Computed values

- bare a-HfO2 surface, surface O atom (bonded to H and 2 Hf; donating an H bond to S; 0.4 Å below the adsorbate-free surface's top heavy atom) beside reacted H2S (split into SH (on Hf) and H (on O)), surface coverage 0.84 nm⁻²: HSE06 ΔSCF on r2SCAN+rVV10 geometries (remark: its lab check passed, but had no case like this; one small patch, and a learned potential made the glass; other products may be lower) EB(O 1s) (adsorbate-free surface E_vac = 0, calibrated to one experimental line) 536.97 eV, O 1s core-level shift with respect to the substrate line 1.35 eV
- amorphous SiO2 surface with OSiMe3 and OH densities of 2.1 and 2.1 nm⁻², respectively, O atom (in O3; bonded to O, and to Si of the surface) of reacted O3 (turned into CH3O3 (with CH3 from the slab, on Si)), surface coverage 0.69 nm⁻²: r2SCAN ΔSCF on r2SCAN+rVV10 geometries (remark: its lab check passed, but had no case like this; one small patch, and a learned potential made the glass; the surface is metastable, as it has a lower form; other products may be lower) EB(O 1s) (adsorbate-free surface E_vac = 0, calibrated to one experimental line) 537.51 eV, O 1s core-level shift with respect to the substrate line -0.07 eV, initial-state component of the O 1s binding energy shift with respect to the substrate line 0.43 eV, relaxation contribution to the O 1s chemical shift with respect to the substrate peak -0.50 eV
- hydroxylated (0001)-oriented α-Al2O3 slab with 5.1 singly coordinated and 5.1 bridging OH groups per nm², O atom (bonded to H and C; accepting an H bond from O, donating an H bond to O) of intact adsorbed acetylacetone (enol), surface coverage 0.73 nm⁻²: HSE06 ΔSCF on r2SCAN+rVV10 geometries (remark: a bond of the surface opens) EB(O 1s) (adsorbate-free surface E_vac = 0, calibrated to one experimental line) 539.47 eV, O 1s core-level shift with respect to the substrate line 2.98 eV